Within GW (G0W0 from PBE), CaMg₂Sb₂ [P3̄m1, #164] is found to have a calculated VBM–CBM gap of 1.54 eV.
As measured, SrCl2 (Fm-3m) has a band gap of 7.5 eV. fluorite-type SrCl₂ was studied in DFT-PBE, where its calculated VBM–CBM gap equals 5.23 eV.
Cs₂Pt [P6₃/mmc, #194] was studied in hybrid DFT (HSE06), where its calculated VBM–CBM gap equals 2.50 eV.
Within DFT (LDA), WAl2 [Cmmm] is found to have a calculated VBM–CBM gap of 0.00 eV.
LaGaSe3 [Pm-3m] was studied in PBE+D3(BJ), where its calculated VBM–CBM gap equals 0.00 eV.
Within DFT-PBE, ScNbGa₂ [P4/mmm, #123] is found to have a calculated VBM–CBM gap of 0.00 eV.
SnMoS₄ [P6̄m2, #187] (+1.5% strain applied along the [0001] axis) was studied in PBE+D3(BJ) (remark: doubtful: the gap is so narrow that the bands may be crossed or inverted), where its calculated VBM–CBM gap equals 0.12 eV.
Within DFT (LDA), Cs₂NaInF₆ double perovskite is found to have a calculated VBM–CBM gap of 5.48 eV.
Within DFT-PBE, Y₂TaNbO₈ [P2, #3] is found to have a calculated VBM–CBM gap of 3.56 eV.
K₅AgSe₃ [P6̄2m, #189] ((0001) biaxial strain, ε∥ = +1.5%, ε⊥ = 0) was studied in DFT-PBEsol, where its calculated VBM–CBM gap equals 1.01 eV.
Within GW (G0W0 from PBE), CuBiNF [P3m1, #156] is found to have a calculated VBM–CBM gap of 0.57 eV.
Within HSE06@PBE, In₂GaAlO₆ [P6̄m2, #187] (+0.75% strain applied along the [0001] axis) is found to have a calculated VBM–CBM gap of 3.42 eV.
Within DFT-PBEsol, Hf6ZrTaN8 [Fmm2] (+3% biaxial strain in the (100) plane) is found to have a calculated VBM–CBM gap of 0.00 eV.
Within MS2, TiSiO₄ [Cmmm, #65] ((010) biaxial strain, ε∥ = +1.5%, ε⊥ = 0) is found to have a calculated VBM–CBM gap of 1.47 eV.
Measurements on unstrained ZnS (4H, P63mc) find a band gap of 3.85 eV. Within HSE06@PBE, 4H-ZnS [P6₃mc, #186] ((0001) in-plane biaxial strain of +1.5%) is found to have a calculated VBM–CBM gap of 3.21 eV.
In₂AlP₂Sb [P3m1, #156] (same cell size and shape as In₂AlAs₂Sb) was studied in DFT (r2SCAN), where its calculated VBM–CBM gap equals 0.00 eV.
Sn₃STe₂ [P3̄m1, #164] (same cell size and shape as Pb₃STe₂) was studied in DFT-PBE (remark: doubtful: the gap is so narrow that the bands may be crossed or inverted), where its calculated VBM–CBM gap equals 0.05 eV.
Within PW91, Ca₃PbS [Pm3̄m, #221] (under an applied pressure of 1 GPa) is found to have a calculated VBM–CBM gap of 0.00 eV.
A sheet of BiNbS2Se2 (+1.5% biaxial strain in its plane) was studied in HSE06@PBE, where its calculated VBM–CBM gap equals 1.07 eV.
Within hybrid DFT (HSE06), KTlCl2 [P-3m1] is found to have a calculated VBM–CBM gap of 4.51 eV.
CrNbVN₃ [P6̄2c, #190] was studied in DFT-PBE, where its calculated VBM–CBM gap equals 0.00 eV.
Within PBE+D3(BJ), MoVS2Se2 [P-6m2] (-1.5% biaxial strain in the (0001) plane) is found to have a calculated VBM–CBM gap of 0.00 eV.
CrTaTe₄ [P2/m, #10] (-2% strain applied along the [010] axis) was studied in DFT (LDA), where its calculated VBM–CBM gap equals 0.00 eV.
LuYCu₆ [R3̄m, #166] was studied in DFT-PBEsol, where its calculated VBM–CBM gap equals 0.00 eV.